{"compound": "FePd2Au(110) surface", "space_group": "P4/mmm, no. 123", "system": "7.8 Å thick layer", "method": "EAM (force field)", "surface energy [J/m^2]": 1.50}
{"compound": "Sc2In3AlN6", "space_group": "Pmm2, no. 25", "system": "P at the N position (site 4 of 6), 1 of 12 replaced", "method": "LDA", "computed HOMO-LUMO gap [eV]": 0.072}
{"compound": "Ba4Si3GeN8", "space_group": "P-4", "method": "HSE06", "remark": "doubtful: the cell and its end members may not have kept one structure", "E_mix (ref. BaSiN2 and BaGeN2, both I-42d) [meV atom⁻¹]": 10.79}
{"compound": "Ta2Co", "space_group": "I4/mcm, no. 140", "system": "Au at the Co position, 1 of 8 replaced", "method": "r²SCAN", "average DOS within approximately ±0.4 eV of the Fermi level [states/eV per atom]": 0.843}
{"compound": "Ba2LaTi3O9", "space_group": "P2/m, no. 10", "system": "Hf at the Ti position (site 2 of 2), 1 of 6 replaced", "method": "HSE06", "ΔE_sub [eV]": -0.40}
{"compound": "Ba4SnP", "space_group": "P4/mmm", "system": "(101) surface, 18.2 Å film", "method": "r²SCAN+SOC", "average DOS within approximately ±0.2 eV of the Fermi level [states/eV per atom]": 0.573}
{"compound": "TiO2(B)", "space_group": "C2/m", "system": "Pd substituting for Ti (5-fold site), 1 in 12", "method": "HSE06", "computed largest spacing between adjacent energy levels near the Fermi level [eV]": 3.554, "computed HOMO-LUMO gap [eV]": 3.554, "experiment": "TiO2 (TiO2 (B), C2/m): band gap = 3.0 eV (n-type)"}
{"compound": "Ga2BP3", "space_group": "P3m1, no. 156", "system": "neutral vacant P site (next to 3 B and 1 Ga), simulation box of 24 atoms", "method": "DD-RSH-CAM", "computed largest spacing between adjacent energy levels near the Fermi level [eV]": 0.880, "computed HOMO-LUMO gap [eV]": 0.880, "net μ_spin per cell [μ_B]": 1, "largest atomic spin magnetic moment [μ_B]": 0.288}
{"compound": "SnAsTe3", "space_group": "R3m, no. 160", "system": "sheet, 1L", "method": "r²SCAN+rVV10", "energy of cleavage [J/m^2]": 0.36}
{"compound": "SrMg2Pd", "space_group": "Cmcm, no. 63", "system": "Ca at the Sr position, 1 of 8 replaced", "method": "r²SCAN+SOC", "remark": "doubtful: it includes the strain energy of another functional's geometry", "ΔE_sub [eV]": -0.03}
{"compound": "Li4Ca3Si2N6", "space_group": "C2/m", "system": "P substituting for N (4-fold site), 1 in 12", "method": "HSE06", "computed largest spacing between adjacent energy levels near the Fermi level [eV]": 3.210, "computed HOMO-LUMO gap [eV]": 3.210}
{"compound": "Hf3ZrSb2As2", "space_group": "P3m1", "system": "neutral Hf-on-Zr antisite, 32-atom cell", "method": "r²SCAN", "average DOS within approximately ±0.4 eV of the Fermi level [states/eV per atom]": 0.283}
{"compound": "MgY2ScC", "space_group": "P4/mmm, no. 123", "system": "neutral Mg antisite on the Y site, simulation box of 40 atoms", "method": "r²SCAN+SOC", "average DOS within approximately ±0.4 eV of the Fermi level [states/eV per atom]": 0.809}
{"compound": "Mn2Ga2Sn(10-10) surface", "space_group": "P-3m1, no. 164", "system": "7.5 Å thick layer", "method": "r²SCAN", "net magnetization [μB per atom]": 1.41}
{"compound": "Ni2AgAl3", "space_group": "P4/mmm, no. 123", "method": "GGA-PBEsol", "lowest zone-center optical phonon frequency (negative if imaginary) [cm⁻¹]": 80.17}
{"compound": "SnTaNbO6", "space_group": "Cm, no. 8", "system": "neutral vacant O site (site 4 of 6), simulation box of 27 atoms", "method": "r²SCAN", "net μ_spin per cell [μ_B]": 2, "largest atomic spin magnetic moment [μ_B]": 0.911}
{"compound": "Ag12InAl3", "space_group": "P4/mmm, no. 123", "system": "neutral vacant Ag site (site 2 of 5), simulation box of 32 atoms", "method": "TM", "remark": "doubtful", "average DOS within approximately ±0.4 eV of the Fermi level [states/eV per atom]": 0.337}
{"compound": "Ba3MoO6", "space_group": "P2_1/c, no. 14", "system": "Rb at the Ba position (6-fold site), 1 of 12 replaced", "method": "HSE06", "computed largest spacing between adjacent energy levels near the Fermi level [eV]": 1.933, "computed HOMO-LUMO gap [eV]": 0.992, "net μ_spin per cell [μ_B]": 1, "largest atomic spin magnetic moment [μ_B]": 0.411}
{"compound": "TaW", "space_group": "Fd-3m, no. 227", "method": "r²SCAN+SOC", "average DOS within approximately ±0.2 eV of the Fermi level [states/eV per atom]": 0.749, "⟨v_F⟩ [10⁵ m/s]": 6.318}
{"compound": "SrPbCuO2F2", "space_group": "Cmcm, no. 63", "method": "LDA", "remark": "doubtful: it includes the strain energy of another functional's geometry", "enthalpy of formation [eV per atom]": -2.27}
{"compound": "RbK5As2", "space_group": "P3m1, no. 156", "method": "HSE06", "computed lowest direct band-gap energy E_dir [eV]": 0.720}
{"compound": "RbK2V3Cl18", "space_group": "Imm2", "method": "GGA-PBEsol", "remark": "doubtful", "electron effective mass [m_0]": 1.66}
{"compound": "SrHfZr2N4", "space_group": "R3m, no. 160", "system": "Pb at the Zr position (site 2 of 2), 1 of 8 replaced", "method": "r²SCAN+SOC", "remark": "doubtful: it includes the strain energy of another functional's geometry", "ΔE_sub [eV]": 6.97}
{"compound": "Ta2TiO6", "space_group": "P4_2/mnm, no. 136", "method": "MACE-MPA-0 (machine-learned potential)", "atomic volume [A^3/atom]": 11.6}